Computed values

DFT (r2SCAN) predicts that LiKS (P4/nmm) (temperature: 300, doping: 19) has a transport effective mass at an electron density of 10¹⁹ cm⁻³ and 300 K of 0.39 m_e, a N_v*K* (n-type, 10¹⁹ cm⁻³, 300 K) of 0.9, a peak thermoelectric power factor (PF) for electrons at room temperature with a constant relaxation time of 10 fs of 2.5 μW/(cm K²), a best-axis power factor S²σ at optimal electron doping at room temperature for a relaxation time of 10 fs of 3.0 μW/(cm K²), a peak σS² along the most favorable axis relative to σS² along the least favorable axis at equal n-type doping (300 K) of 1.3 and a hole inertial (conductivity) effective mass at room temperature for p = 10¹⁹ cm⁻³ of 1.61 m_e. DFT (r2SCAN) gives GaZnBS4 (I-4) (temperature: 300, doping: 19) a transport effective mass at an electron density of 10¹⁹ cm⁻³ and 300 K of 0.48 m_e, a N_v*K* (n-type, 10¹⁹ cm⁻³, 300 K) of 1.1, a best-axis power factor S²σ at optimal electron doping at room temperature for a relaxation time of 10 fs of 3.6 μW/(cm K²), a hole inertial (conductivity) effective mass at room temperature for p = 10¹⁹ cm⁻³ of 0.88 m_e, a Fermi surface complexity factor at a hole concentration of 10¹⁹ cm⁻³ and 300 K of 4.2 and a peak thermoelectric power factor (PF) for holes along the most favourable axis at room temperature with a constant relaxation time of 10 fs of 26.4 μW/(cm K²). DFT (r2SCAN) gives CuZnPS4 (I-4) (temperature: 300, doping: 19) a transport effective mass at an electron density of 10¹⁹ cm⁻³ and 300 K of 1.61 m_e, a N_v*K* (n-type, 10¹⁹ cm⁻³, 300 K) of 2.5, a best-axis power factor S²σ at optimal electron doping at room temperature for a relaxation time of 10 fs of 19.2 μW/(cm K²), a hole inertial (conductivity) effective mass at room temperature for p = 10¹⁹ cm⁻³ of 1.20 m_e, a Fermi surface complexity factor at a hole concentration of 10¹⁹ cm⁻³ and 300 K of 2.1 and a peak thermoelectric power factor (PF) for holes along the most favourable axis at room temperature with a constant relaxation time of 10 fs of 13.6 μW/(cm K²). DFT (r2SCAN) gives GaCaTeBr3 (P3m1) (temperature: 300, doping: 19) a transport effective mass at an electron density of 10¹⁹ cm⁻³ and 300 K of 0.36 m_e, a N_v*K* (n-type, 10¹⁹ cm⁻³, 300 K) of 6.5, a best-axis power factor S²σ at optimal electron doping at room temperature for a relaxation time of 10 fs of 32.4 μW/(cm K²), a hole inertial (conductivity) effective mass at room temperature for p = 10¹⁹ cm⁻³ of 0.48 m_e, a Fermi surface complexity factor at a hole concentration of 10¹⁹ cm⁻³ and 300 K of 1.4 and a peak thermoelectric power factor (PF) for holes along the most favourable axis at room temperature with a constant relaxation time of 10 fs of 5.4 μW/(cm K²).